DFT results

crystal & space group & theory & result \\
\hline
Na2LiPuBr6 & R3 & r²SCAN+U & mean Bader charge on sodium atoms 0.88 e; mean Bader charge on lithium atoms 0.92 e; mean Bader charge on plutonium atoms 1.95 e; mean Bader charge on bromine atoms -0.77 e \\
Mn4 Ni15 Ta1 & P4/mmm & r²SCAN & mean Bader charge on tantalum atoms 1.36 e; mean Bader charge on manganese atoms 0.68 e; mean Bader charge on nickel atoms -0.27 e \\
Cl1 H2 Na3 & P$\bar{3}$m1 & r²SCAN & mean Bader charge on sodium atoms 0.85 e; mean Bader charge on hydrogen atoms -0.83 e; mean Bader charge on chlorine atoms -0.89 e \\
Ag2 Sr2 Zn15 & R$\bar{3}$m & r²SCAN & mean Bader charge on strontium atoms 1.32 e; mean Bader charge on silver atoms -0.33 e; mean Bader charge on zinc atoms -0.13 e \\
Cu1 Fe2 Zn1 & Cmm2 & r²SCAN & mean Bader charge on iron atoms 0.09 e; mean Bader charge on copper atoms -0.18 e; mean Bader charge on zinc atoms 0.00 e \\
As1 Ga1 O4 & I4$_1$md & r²SCAN & mean Bader charge on gallium atoms 2.08 e; mean Bader charge on arsenic atoms 2.87 e; mean Bader charge on oxygen atoms -1.24 e \\
As4 Cu3 Mg1 Sr2 & P$\bar{4}$m2 & r²SCAN & mean Bader charge on strontium atoms 1.42 e; mean Bader charge on magnesium atoms 1.60 e; mean Bader charge on copper atoms 0.02 e; mean Bader charge on arsenic atoms -1.13 e \\
Cu9 Dy2 Mn3 P7 & P$\bar{6}$ & r²SCAN & mean Bader charge on dysprosium atoms 1.69 e; mean Bader charge on manganese atoms 0.99 e; mean Bader charge on copper atoms 0.18 e; mean Bader charge on phosphorus atoms -1.14 e \\
C$_{18}$H$_{21}$O$_6$P & P1 & r²SCAN+rVV10 & mean Bader charge on carbon atoms 0.16 e; mean Bader charge on hydrogen atoms 0.06 e; mean Bader charge on phosphorus atoms 3.58 e; mean Bader charge on oxygen atoms -1.29 e \\
Pt4 Ti3 & R$\bar{3}$ & r²SCAN & mean Bader charge on titanium atoms 1.63 e; mean Bader charge on platinum atoms -1.22 e \\
elpasolite Rb2KScF6 & Fm-3m & r²SCAN & mean Bader charge on rubidium atoms 0.92 e; mean Bader charge on potassium atoms 0.88 e; mean Bader charge on scandium atoms 2.22 e; mean Bader charge on fluorine atoms -0.82 e \\
Cu1 Pt3 Rh2 & P4/mmm & r²SCAN & mean Bader charge on rhodium atoms 0.21 e; mean Bader charge on platinum atoms -0.27 e; mean Bader charge on copper atoms 0.38 e \\
C$_{10}$H$_{10}$CdCl$_2$N$_2$S$_2$ & C2/c & r²SCAN+rVV10 & mean Bader charge on nitrogen atoms -1.34 e; mean Bader charge on hydrogen atoms 0.19 e; mean Bader charge on cadmium atoms 1.03 e; mean Bader charge on carbon atoms 0.15 e; mean Bader charge on sulfur atoms -0.18 e; mean Bader charge on chlorine atoms -0.69 e \\
Au1 Mg8 Pt2 & Immm & r²SCAN & mean Bader charge on magnesium atoms 1.50 e; mean Bader charge on platinum atoms -4.13 e; mean Bader charge on gold atoms -3.71 e \\
Ga2 La1 Pt2 & I4/mmm & r²SCAN & mean Bader charge on lanthanum atoms 1.65 e; mean Bader charge on platinum atoms -1.07 e; mean Bader charge on gallium atoms 0.25 e \\
Ag1 Pt5 & P4/mmm & r²SCAN & mean Bader charge on platinum atoms -0.05 e; mean Bader charge on silver atoms 0.24 e \\
Cu1 Mg1 Sr1 & C2/m & r²SCAN & mean Bader charge on strontium atoms 1.23 e; mean Bader charge on magnesium atoms 0.33 e; mean Bader charge on copper atoms -1.57 e \\
Li1 Pd5 Tl2 & I4/mmm & r²SCAN & mean Bader charge on lithium atoms 0.87 e; mean Bader charge on palladium atoms -0.29 e; mean Bader charge on thallium atoms 0.29 e \\
Bi4 Ca12 N3 P1 & Im$\bar{3}$m & r²SCAN+rVV10 & mean Bader charge on calcium atoms 1.38 e; mean Bader charge on bismuth atoms -2.06 e; mean Bader charge on phosphorus atoms -2.09 e; mean Bader charge on nitrogen atoms -2.08 e \\
Ga1 Mg6 Sn2 & Immm & r²SCAN & mean Bader charge on magnesium atoms 1.49 e; mean Bader charge on gallium atoms -3.16 e; mean Bader charge on tin atoms -2.88 e \\
Cr2 Ni5 Rh5 & C2/m & r²SCAN & mean Bader charge on chromium atoms 0.89 e; mean Bader charge on nickel atoms 0.03 e; mean Bader charge on rhodium atoms -0.38 e \\
Bi2 In1 Ni1 O6 & Pc & r²SCAN+U & mean Bader charge on bismuth atoms 2.03 e; mean Bader charge on nickel atoms 1.35 e; mean Bader charge on indium atoms 1.93 e; mean Bader charge on oxygen atoms -1.22 e \\
Bi1 La1 O3 & R3c & r²SCAN & mean Bader charge on lanthanum atoms 2.14 e; mean Bader charge on bismuth atoms 1.83 e; mean Bader charge on oxygen atoms -1.32 e \\
Ga2 Sr3 Zn2 & C2/m & r²SCAN & mean Bader charge on strontium atoms 1.31 e; mean Bader charge on zinc atoms -1.01 e; mean Bader charge on gallium atoms -0.95 e \\